ωB97M-V/SMD//B3LYP-D4 run on aqueous-phase hydrolysis of the Si-O linkage by water in the SiF3-OSiH3 cluster representing SiO2, 4 further explicit waters, in pure water, associative path (remark: this method missed its lab check) finished: Gibbs energy of the reactant complex relative to the separated reactants (25 °C) = 25.7 kJ/mol, Gibbs energy of the first transition state relative to the separated reactants (Si-O forms, 25 °C) = 31.3 kJ/mol, Gibbs energy of the first intermediate relative to the separated reactants (adduct, 25 °C) = 12.0 kJ/mol, Gibbs energy of the second intermediate relative to the separated reactants (adduct, 25 °C) = 7.2 kJ/mol, Gibbs energy of the third transition state relative to the separated reactants (Si-O breaks and H transfer, 25 °C) = 32.4 kJ/mol, Gibbs energy of the product complex relative to the separated reactants (25 °C) = 18.3 kJ/mol
LC-ωPBE-D3(BJ)/SMD//B3LYP-D4 run on the aqueous oxidation of the Si-Si bond of SiF-Si at a corner of a ten-atom cage cut from silicon and capped with H, as on a (111) face (a cluster model of silicon) by ClO⁻, 3 further explicit waters, etchant at 1 mol/L, multistep oxidation (remark: this method missed its lab check) finished: Gibbs energy of the reactant complex relative to the separated reactants (25 °C) = 39.1 kJ/mol, Gibbs energy of the intermediate relative to the separated reactants (adduct, 25 °C) = 41.6 kJ/mol, Gibbs energy of the second transition state relative to the separated reactants (Si-O forms, Si-Si breaks and O-Cl breaks, 25 °C) = 52.4 kJ/mol, Gibbs energy of the product complex relative to the separated reactants (25 °C) = -435.0 kJ/mol
r2SCAN-D4/SMD//B3LYP-D4 run on hydrolytic Nb–N bond scission by H2O in aqueous solution (oxidised niobium nitride surface modelled as a NbO(OH)2-NHNbO(OH)2 cluster), 3 further explicit waters, in pure water, hydrolysis (remark: this method missed its lab check; includes the metal's uptake of water; the metal may hold too few waters; forms with a further bridge, which can be much lower, were left out) finished: Gibbs energy of the reactant complex relative to the separated reactants (25 °C) = -80.8 kJ/mol, Gibbs energy of the transition state relative to the separated reactants (Nb-N breaks, 25 °C) = -52.2 kJ/mol, Gibbs energy of the product complex relative to the separated reactants (25 °C) = -131.4 kJ/mol
LC-ωPBE-D3(BJ)/SMD//B3LYP-D4 run on aqueous hydrolysis of the Si-O bond of Si(NH2)3-OSiH3 (SiON cluster model) assisted by NH3, 3 further explicit waters, etchant at 1 mol/L, associative path (remark: this method missed its lab check) finished: Gibbs energy of the reactant complex relative to the separated reactants (25 °C) = 16.9 kJ/mol, Gibbs energy of the first transition state relative to the separated reactants (Si-O forms and H transfer, 25 °C) = 42.6 kJ/mol, Gibbs energy of the first intermediate relative to the separated reactants (adduct, 25 °C) = 43.5 kJ/mol, Gibbs energy of the second intermediate relative to the separated reactants (adduct, 25 °C) = -10.4 kJ/mol, Gibbs energy of the third transition state relative to the separated reactants (Si-O breaks, 25 °C) = 59.7 kJ/mol, Gibbs energy of the product complex relative to the separated reactants (25 °C) = -18.6 kJ/mol
PBE0-D3(BJ)/SMD//B3LYP-D4 run on aqueous oxidation of the Ge-Ge bond of Ge(OGeH3)(GeH3)2-GeH3 (a cluster model of germanium under its native oxide) by HO2⁻, 3 further explicit waters, etchant at 1 mol/L, multistep oxidation (remark: this method missed its lab check) finished: Gibbs energy of the reactant complex relative to the separated reactants (25 °C) = 15.8 kJ/mol, Gibbs energy of the intermediate relative to the separated reactants (adduct, 25 °C) = 21.1 kJ/mol, Gibbs energy of the second transition state relative to the separated reactants (Ge-O forms, Ge-Ge breaks and O-O breaks, 25 °C) = 67.9 kJ/mol, Gibbs energy of the product complex relative to the separated reactants (25 °C) = -331.6 kJ/mol
ωB97M-V/C-PCM//B3LYP-D4 run on the aqueous cleavage of the Ge-O bond of Ge(GeH3)2(OH)-OGeH3 (a cluster model of germanium's native oxide) by HCl, 3 further explicit waters, etchant at 1 mol/L, its parts already together, associative path (remark: this method missed its lab check) finished: Gibbs energy of the reactant complex relative to the separated reactants (25 °C) = 10.7 kJ/mol, Gibbs energy of the first transition state relative to the separated reactants (Ge-Cl forms and H transfer, 25 °C) = 11.7 kJ/mol, Gibbs energy of the intermediate relative to the separated reactants (adduct, 25 °C) = -0.2 kJ/mol, Gibbs energy of the product complex relative to the separated reactants (25 °C) = -1.1 kJ/mol
LC-ωPBE-D3(BJ)/SMD//B3LYP-D4 run on the aqueous cleavage of the Si-O bond of Si(OH)2-O in the ring Si(OH)2O(SiH2O)2 (a cluster model of strained SiO2) by OH⁻ with N(CH3)4⁺, 3 further explicit waters, etchant at 1 mol/L, its parts already together, associative path (remark: this method missed its lab check) finished: Gibbs energy of the reactant complex relative to the separated reactants (25 °C) = -22.1 kJ/mol, Gibbs energy of the first transition state relative to the separated reactants (Si-O forms and 2 H transfers, 25 °C) = 33.3 kJ/mol, Gibbs energy of the intermediate relative to the separated reactants (adduct, 25 °C) = -10.3 kJ/mol, Gibbs energy of the second transition state relative to the separated reactants (Si-O breaks, 25 °C) = 15.0 kJ/mol, Gibbs energy of the product complex relative to the separated reactants (25 °C) = -31.7 kJ/mol
r2SCAN-D4/SMD//B3LYP-D4 run on the aqueous cleavage of the W-O bond of WO2(OH)-OWO2OH (a cluster model of WO3) by HF, 1 further explicit water, etchant at 1 mol/L, a path on which the metal first binds the new group (remark: this method missed its lab check; includes the metal's uptake of water; the metal may hold too few waters; forms with a further bridge, which can be much lower, were left out) finished: Gibbs energy of the reactant complex relative to the separated reactants (25 °C) = 5.5 kJ/mol, Gibbs energy of the first transition state relative to the separated reactants (W-F forms and H transfer, 25 °C) = 7.1 kJ/mol, Gibbs energy of the intermediate relative to the separated reactants (with the bond whole and a new group other than water on the metal, 25 °C) = -40.3 kJ/mol, Gibbs energy of the product complex relative to the separated reactants (25 °C) = -5.0 kJ/mol
r2SCAN-D4/SMD//B3LYP-D4 run on wet-etch step in which HF and H3O⁺ in water jointly break the W-O bond of the WO3 cluster model WO2(OH)-OWO2OH, 3 further explicit waters, etchant at 1 mol/L, its parts already together, a path on which the metal first binds the new group (remark: this method missed its lab check; includes the metal's uptake of water; the metal may hold too few waters; forms with a further bridge, which can be much lower, were left out) finished: Gibbs energy of the reactant complex relative to the separated reactants (25 °C) = -23.4 kJ/mol, Gibbs energy of the first transition state relative to the separated reactants (W-F forms and H transfer, 25 °C) = -6.5 kJ/mol, Gibbs energy of the intermediate relative to the separated reactants (with the bond whole and a new group other than water on the metal, 25 °C) = -56.0 kJ/mol, Gibbs energy of the product complex relative to the separated reactants (25 °C) = -33.4 kJ/mol
LC-ωPBE-D3(BJ)/SMD//B3LYP-D4 run on Si–Ge bond cleavage in SiH(OH)2-GeH3 (SiGe cluster model) by OH⁻ and N(CH3)4⁺ in aqueous solution, 3 further explicit waters, etchant at 1 mol/L, its parts already together, associative path (remark: this method missed its lab check) finished: Gibbs energy of the reactant complex relative to the separated reactants (25 °C) = -10.4 kJ/mol, Gibbs energy of the first transition state relative to the separated reactants (Si-O forms and 2 H transfers, 25 °C) = 34.7 kJ/mol, Gibbs energy of the first intermediate relative to the separated reactants (adduct, 25 °C) = 11.7 kJ/mol, Gibbs energy of the second intermediate relative to the separated reactants (with the bond broken and a new group on the center, 25 °C) = -30.8 kJ/mol, Gibbs energy of the third transition state relative to the separated reactants (H transfer, 25 °C) = -21.6 kJ/mol, Gibbs energy of the product complex relative to the separated reactants (25 °C) = -103.7 kJ/mol